Computed values

clean (110) surface of GaP, neutral N atom on P's site, slab model with a 1.25 nm² lateral cell
functional: ωB97M-V//r2SCAN+rVV10
remark: r2SCAN+rVV10 missed its lab check
total-energy difference E_surface layer − E_6th layer: -0.20 eV
energy change on moving the atom from the sixth layer to the second layer: -0.30 eV
E(layer 3) − E(layer 6): 0.09 eV
segregation energy to the 4th atomic layer from the 6th (negative = energetically favored): -0.03 eV

clean InP(110), neutral N atom on P's site, 1.47 nm² cell
functional: HSE06-D3(BJ)//r2SCAN+rVV10
remark: r2SCAN+rVV10 missed its lab check
total-energy difference E_surface layer − E_6th layer: -0.07 eV
energy change on moving the atom from the sixth layer to the second layer: -0.20 eV
E(layer 3) − E(layer 6): 0.09 eV
segregation energy to the 4th atomic layer from the 6th (negative = energetically favored): -0.02 eV

clean (110) surface of AlAs, neutral Ge atom on Al's site, slab model with a 1.36 nm² lateral cell
functional: HSE06-D3(BJ)//r2SCAN+rVV10
remark: r2SCAN+rVV10 missed its lab check
total-energy difference E_surface layer − E_6th layer: -1.03 eV

clean (110) surface of InAs, neutral C atom on As's site, slab model with a 1.57 nm² lateral cell
functional: r2SCAN+rVV10
remark: this method missed its lab check
total-energy difference E_surface layer − E_6th layer: 0.13 eV
energy change on moving the atom from the sixth layer to the second layer: -0.05 eV
E(layer 3) − E(layer 6): 0.12 eV
segregation energy to the 4th atomic layer from the 6th (negative = energetically favored): -0.02 eV